Within DFT-r2SCAN, the Ni-Co compound Ni2Co7 (No. 71) is found to have a density of 9.125 g/cm³, a mean distance to the nearest neighbour of 2.468 Å, a lattice constant a of 2.468 Å, a lattice constant b of 3.508 Å, a lattice constant c of 22.27 Å and a mean distance from the Co site to its 12 nearest neighbours of 2.475 Å.
Within DFT-r2SCAN, MnInGe (I4mm) (remark: doubtful) is found to have a density of 7.085 g/cm³.
Within r2SCAN+D3(BJ), Zr3V2Se10 (zirconium vanadium selenide) (No. 12) is found to have a density of 5.493 g/cm³, a mean distance to the nearest neighbour of 2.569 Å, a lattice constant a of 13.66 Å, a lattice constant b of 3.701 Å, a lattice constant c of 13.94 Å and a β of the conventional cell of 91.22 °.
Within DFT-r2SCAN, the Y-W-Co compound Y2WCo2 (No. 71) is found to have a density of 8.547 g/cm³, a mean distance to the nearest neighbour of 2.615 Å, a lattice constant a of 3.891 Å, a lattice constant b of 5.370 Å, a lattice constant c of 8.918 Å and a mean distance from the W site to its 4 nearest neighbours of 2.395 Å.
In experiments on MgGa2O4 (spinel, Fd-3m), the density is 5.298 g/cm³ (X-ray density). Within DFT-r2SCAN, magnesium gallate (No. 62) is found to have a density of 5.696 g/cm³, a mean distance to the nearest neighbour of 1.979 Å, a lattice constant a of 9.039 Å, a lattice constant b of 2.890 Å, a lattice constant c of 10.17 Å and a mean distance from the Mg site to its 8 nearest neighbours of 2.298 Å.
the Ag-Ti-Pt compound AgTiPt6 (No. 123) was studied in DFT-r2SCAN, where its density equals 17.93 g/cm³, its mean distance to the nearest neighbour equals 2.748 Å, its lattice constant a equals 3.943 Å, its lattice constant c equals 7.901 Å and its mean distance from the Ag site to its 12 nearest neighbours equals 2.828 Å.
Within DFT-PBEsol, Cu2FeGaSe4 (copper iron gallium selenide) (No. 121) is found to have a density of 5.642 g/cm³, a mean distance to the nearest neighbour of 2.375 Å, a lattice constant a of 5.528 Å, a lattice constant c of 10.95 Å and a mean distance from the Fe site to its 4 nearest neighbours of 2.364 Å.
As measured, Mn (I-43m) at ambient pressure has a density of 7.3 g/cm³ (near STP). Within DFT-PBEsol, hcp manganese (No. 194) (P = 10 GPa, initial structure: hcp) is found to have a density of 9.117 g/cm³, a mean distance to the nearest neighbour of 2.410 Å and a shortest distance from Mn to another atom of 2.410 Å.
SrO4 (P2/m) was studied in r2SCAN+D3(BJ), where its density equals 3.445 g/cm³, its mean distance to the nearest neighbour equals 1.605 Å, its lattice constant a equals 3.448 Å, its lattice constant b equals 3.493 Å, its β of the conventional cell equals 94.95 ° and its mean distance from the Sr site to its 10 nearest neighbours equals 2.582 Å.
Pt4ZrSTe9 (No. 8) was studied in r2SCAN+rVV10, where its density equals 8.811 g/cm³, its mean distance to the nearest neighbour equals 2.647 Å, its lattice constant a equals 23.37 Å, its lattice constant b equals 3.953 Å, its lattice constant c equals 8.900 Å and its β of the conventional cell equals 109.8 °.
MnFe3 (P4/mmm) was studied in DFT-PBEsol, where its density equals 8.584 g/cm³ and its mean distance to the nearest neighbour equals 2.406 Å.
Sc2FeVO6 (scandium iron vanadium oxide) (No. 146) was studied in DFT-r2SCAN, where its density equals 4.494 g/cm³, its mean distance to the nearest neighbour equals 1.986 Å, its lattice constant a equals 5.195 Å, its lattice constant c equals 13.88 Å and its mean distance from the Fe site to its 6 nearest neighbours equals 2.064 Å.
Al4Te3O3 (Cm) was studied in DFT-HSE06, where its density equals 4.151 g/cm³, its mean distance to the nearest neighbour equals 2.048 Å, its lattice constant a equals 10.79 Å, its lattice constant b equals 6.873 Å, its lattice constant c equals 6.680 Å and its β of the conventional cell equals 119.5 °.
Within DFT-r2SCAN, CoNi5S8 (F-43m) (+0.8% uniaxial strain along [110]) is found to have a density of 4.927 g/cm³, a mean distance to the nearest neighbour of 2.178 Å, a shortest distance from S to its first shell of neighbours of 2.127 Å, a longest distance from S to its first shell of neighbours of 2.284 Å and a mean transverse strain of -0.244 %.
Within DFT-PBEsol, the Mn-Ir compound Mn2Ir (No. 12) is found to have a density of 14.37 g/cm³, a lattice constant b of 2.597 Å, a β of the conventional cell of 104.6 ° and a mean distance from the Mn site to its 13 nearest neighbours of 2.603 Å.
Within DFT-r2SCAN, Zn7STe6 (I-4m2) is found to have a density of 5.489 g/cm³, a mean distance to the nearest neighbour of 2.590 Å, a lattice constant a of 4.260 Å, a lattice constant c of 41.85 Å and a mean distance from the Zn site to its 4 nearest neighbours of 2.605 Å.
Within HSE06+D3, CSe2 (R-3c) is found to have a density of 2.747 g/cm³, a mean distance to the nearest neighbour of 1.687 Å, a lattice constant a of 13.07 Å, a lattice constant c of 16.67 Å and a mean distance from the Se site to its first shell of neighbours of 1.687 Å.
Within DFT-r2SCAN, InGa4Sb5 (Imm2) is found to have a density of 5.543 g/cm³, a mean distance to the nearest neighbour of 2.671 Å, a lattice constant a of 4.396 Å, a lattice constant b of 21.99 Å, a lattice constant c of 6.214 Å and a mean distance from the Ga site to its 4 nearest neighbours of 2.665 Å.
Within DFT-PBEsol, Co3Pd8 (C2/m) is found to have a density of 11.38 g/cm³, a mean distance to the nearest neighbour of 2.600 Å, a lattice constant a of 8.454 Å, a lattice constant b of 3.802 Å, a lattice constant c of 9.691 Å and a β of the conventional cell of 105.5 °.
Within DFT-HSE06, Cs2K3AuO2Te (No. 115) is found to have a density of 3.991 g/cm³, a mean distance to the nearest neighbour of 2.656 Å, a lattice constant a of 5.768 Å, a lattice constant c of 9.249 Å and a mean distance from the Cs site to its 2 nearest neighbours of 2.886 Å.
Within DFT-PBEsol, the Ca-Au compound CaAu5 (No. 191) is found to have a density of 14.11 g/cm³, a mean distance to the nearest neighbour of 2.835 Å, a lattice constant a of 5.494 Å, a lattice constant c of 4.614 Å and a mean distance from the Ca site to its 18 nearest neighbours of 3.449 Å.
Within DFT-r2SCAN, Ag2CdCa3Ga2S8 (No. 1) (P = 8 GPa) is found to have a density of 4.568 g/cm³, a mean distance to the nearest neighbour of 2.381 Å and a mean distance from the Ca site to its 4 nearest neighbours of 2.769 Å.
the Ir-Ni-Co-Al compound IrNi3Co6Al2 (No. 156) was studied in DFT-PBEsol, where its density equals 9.604 g/cm³, its mean distance to the nearest neighbour equals 2.374 Å, its lattice constant a equals 3.983 Å, its lattice constant c equals 9.765 Å and its mean distance from the Co site to its first shell of neighbours equals 2.583 Å.
In7NSb6 (No. 160) was studied in DFT-r2SCAN, where its density equals 5.672 g/cm³, its mean distance to the nearest neighbour equals 2.692 Å, its lattice constant a equals 4.505 Å, its lattice constant c equals 77.37 Å and its mean distance from the Sb site to its 4 nearest neighbours equals 2.808 Å.